Calculated properties

Within PBE+D3(BJ), TaWMo2Se8 (Pmm2) is found to have a volume of 20 Å³/atom.